DFT results

We ran MS-B86bl on CoCrPd6 in P4/mmm (remark: not the ground state) and found that its net magnetic moment is 0.75 μB per atom.
When iron monosilicide (FeSi) in P21/c (uniaxially strained by +0.8% along [100]) is calculated with r²SCAN, the net magnetic moment is 0.48 μB per atom. Experimentally, unstrained FeSi (phase not stated) has a saturation moment per atom of 0.1 μB (5 K, disordered alloy, per Fe atom, magnetisation measurements).